Computed values

Within r2SCAN+rVV10, the reaction HfCp(NMe2)3 → C11H22HfN3* + H* (by C-H scission; HfCp(NMe2)3 = (cyclopentadienyl)tris(dimethylamido)hafnium) at a full inhibitor layer of diethyl sulfide (bound by Et2S → C2H5S* + C2H5*; 2.5 per nm²), less one molecule per cell, on bare Ru(0001) (1.57 nm² cell) is found to have a reacting C-H distance at the transition state of 1.47 Å, a reacting H-Ru distance at the transition state of 1.67 Å and a reacting C-Ru distance at the transition state of 2.09 Å.
Within r2SCAN+rVV10, the reaction Hf(OtBu)4 → C16H35HfO4* + H* (by C-H scission; Hf(OtBu)4 = tetrakis(tert-butoxo)hafnium) at a full inhibitor layer of (dimethylamino)trimethylsilane (bound by SiMe3(NMe2) → SiC5H14N* + ½ H2; 2.0 per nm²) on bare W(110) (1.48 nm² cell) is found to have a reacting C-H distance at the transition state of 1.62 Å, a reacting H-W distance at the transition state of 1.84 Å and a reacting C-W distance at the transition state of 2.49 Å.